Tl3CrSb2Te6 (C2/m) | r2SCAN+rVV10 | computed Eg^SOC 0.00 eV
Sr3Al4Sn2 (P-62m) | DFT (r2SCAN) | computed Eg^SOC 0.00 eV
BiReO4 (Cmcm) | hybrid DFT (HSE06) | computed Eg^SOC 0.00 eV
MgIr2Sn (P4/mmm, tetragonal) | DFT (r2SCAN) | computed Eg^SOC 0.00 eV
Hf4AlP (I422) | DFT (r2SCAN) | computed Eg^SOC 0.00 eV
LaIr2Si (I4_1/amd, tetragonal) | DFT (r2SCAN) | computed Eg^SOC 0.00 eV
Tl2PbCuCl6 (I4mm, tetragonal) | r2SCAN+rVV10 | computed Eg^SOC 0.00 eV
Ca6PtZn5 (Cmmm, orthorhombic) | DFT (r2SCAN) | computed Eg^SOC 0.00 eV
LaTe2S (Cmcm) | hybrid DFT (HSE06) | computed Eg^SOC 0.00 eV
BaCu2Bi2 (P4/nmm, tetragonal) | r2SCAN+rVV10 | computed Eg^SOC 0.00 eV
ordered Ta2Ge0.5Si0.5C (P-6m2, hexagonal) | DFT (r2SCAN) | computed Eg^SOC 0.00 eV
LaPt2SnSi (P4/nmm, tetragonal) | DFT (r2SCAN) | computed Eg^SOC 0.00 eV